{"formula": "trigonal Ni₂Al₃", "sg": "P3̄m1, trigonal", "case": "Be diffusing by the vacancy mechanism, Al-substitutional, in a pair with V_Al, rich limits at Δμi = 0 or zero vacancy formation energy, whichever is reached first, without other compounds", "xc": "r²SCAN", "remark": "this method missed its lab check; an upper bound; diffusion in real samples may be far faster", "Q with thermal equilibrium vacancies (Ni-rich limit) [eV]": 3.25, "Q with thermal equilibrium vacancies (Al-rich limit) [eV]": 4.32}